First-principles data

1. monoclinic HfO2(-111) hydroxylated to 2.3 bridged and 2.3 terminal OH groups/nm², Hf atom (bonded to O and 11 C, and to O of the surface) of intact adsorbed Hf(MeCp)2Me(OMe), adsorbed at an areal density of 0.76/nm²: HSE06 ΔSCF on r2SCAN+rVV10 geometries (remark: its lab check passed, but had no case like this; its calibration, in a metal, may not carry over; less sure for a transition metal in a compound) Hf 4f7/2 core-level binding energy (CLBE, from the surface's pre-adsorption vacuum level, aligned to one measured peak) 20.97 eV